* monoclinic Ca₄Si₂O₇F₂ in P2₁/c, #14, O monovacancy (VO), site 4e at 0.3 0.54 0.84: DD-RSH-CAM (+2/0) level relative to the valence band maximum 5.78 eV, (+2/0) level's depth below the conduction band minimum 3.14 eV
* Y3InSe in Pnma: r2SCAN+rVV10 enthalpy of formation -1.1 eV atom⁻¹
* Ba9Mg4N in I4/m: DFT-r2SCAN main component Vzz of the EFG tensor at Mg 0.37 ×10²¹ V/m², (Vxx − Vyy)/Vzz at the Mg site 0.59, Mg quadrupolar coupling constant CQ (absolute value) 1.77 MHz, highest zero-field quadrupole resonance frequency of the Mg nuclei 0.502 MHz, main component Vzz of the EFG tensor at N 2.78 ×10²¹ V/m², (Vxx − Vyy)/Vzz at the N site 0.01
* orthorhombic La₄SnP₂ in Cmcm, #63: r2SCAN+rVV10 resistivity–mean free path product along the worst axis 340 ×10⁻¹⁶ Ω m²
* orthorhombic SrZn in Cmcm, #63: DFT-r2SCAN magnetic moment 0.0 μB/atom
* tetragonal MgRhPd₆ in P4/mmm, #123: r2SCAN + SOC orbital magnetic moment of rhodium with spins along c 0.093 Bohr magnetons, Rh orbital moment for magnetization along the a axis 0.129 Bohr magnetons
* monoclinic LaAuSnTe₃ in P2₁/m, #11, 197Au Mössbauer spectroscopy: r2SCAN+rVV10 QS(Au) 0.49 mm/s, main component Vzz of the EFG tensor at Au 4.10 ×10²¹ V/m², (Vxx − Vyy)/Vzz at the Au site 0.87
* tetragonal Fe₅IrSi₂ in P-4m2, #115: DFT-r2SCAN main component Vzz of the EFG tensor at Ir -0.63 ×10²¹ V/m², (Vxx − Vyy)/Vzz at the Ir site 0.00, Ir quadrupolar coupling constant CQ (absolute value) 12.3 MHz, highest zero-field quadrupole resonance frequency of the Ir nuclei 6.17 MHz, (Vxx − Vyy)/Vzz at the Si site 0.08